First-principles data

1. TiNiPtIn in F-43m: r²SCAN reflectivity for light of wavelength 450 nm 50 %, reflectivity for light of wavelength 550 nm 47 %, reflectivity for light of wavelength 633 nm 53 %, reflectivity for light of wavelength 650 nm 52 %
2. MgCu2Au8 in C2/m: r²SCAN reflectivity for light of wavelength 450 nm 50 %, reflectivity for light of wavelength 550 nm 64 %, reflectivity for light of wavelength 633 nm 77 %, reflectivity for light of wavelength 650 nm 80 %
3. Sc4ZrCu in P4/mmm: r²SCAN reflectivity for light of wavelength 450 nm 45 %, reflectivity for light of wavelength 550 nm 48 %, reflectivity for light of wavelength 633 nm 57 %, reflectivity for light of wavelength 650 nm 57 %
4. Li1 N4 Ti3 in No. 65: r²SCAN reflectivity for light of wavelength 450 nm 40 %, reflectivity for light of wavelength 550 nm 35 %, reflectivity for light of wavelength 633 nm 31 %, reflectivity for light of wavelength 650 nm 30 %